DFT results

Q: What does r²SCAN give for an O vacancy with extra NH, near the a-HfO₂/a-In₂O₃ interface (2.4 Å into the amorphous In2O3 from interface 1) (remark: one site in one model; shallow levels aren't counted; the passivant doesn't stay bonded at the defect; includes a wider rearrangement of the stack; its depth differs with its charge)?
A: The stable charge state q at EF = EV (amorphous In₂O₃) is 4 e and the most stable charge state when EF lies at the CBM of a-In₂O₃ is 0.00 e.